Simulation summary

According to GGA-PBEsol, the (0001) surface of CdO (P63/mmc) (11.8 Å film) has an electron affinity of 5.08 eV. According to HLE17, the Ga₄NP₂As(112̄0) surface (P3m1) (5.6 Å film) has an electron affinity of 4.94 eV. According to HSE, the InGa₃AlSb₅(010) surface (Cm) (8.8 Å film) has an electron affinity of 3.76 eV. At the HSE12s level, the CsO₄Br(001) surface (I4₁/amd) (7.4 Å film) shows an electron affinity of 2.47 eV. According to r²SCAN, the Sn₅S₆(010) surface (C2/m) (11.2 Å film) has an electron affinity of 4.35 eV. At the r²SCAN level, the In₅N₂PAs₂(100) surface (Imm2) (3.9 Å film) shows an electron affinity of 3.81 eV. At the vdW-DF3-opt1 level, the (110) surface of Sn2GeSi2 (C2/m) (8.2 Å film, hydrogen-capped) shows an electron affinity of 3.59 eV. According to HISS, a (010) slab of strontium trisulfide (SrS₃) (Aea2) (12.1 Å film) has an electron affinity of 3.15 eV. According to optPBE-vdW, the CsCuS(100) surface (Cmcm) (5.3 Å film) has an electron affinity of 1.48 eV. According to GGA-PBEsol, the CsReF₆(112̄0) surface (R3̄) (4.0 Å film) has an electron affinity of 5.21 eV. According to LDA, the Cd₂OSe(100) surface (Cmc2₁) (5.6 Å film) has an electron affinity of 4.65 eV. According to LDA, the Ag₂CdSiSe₂Te₂(110) surface (Fmm2) (9.1 Å film) has an electron affinity of 4.47 eV.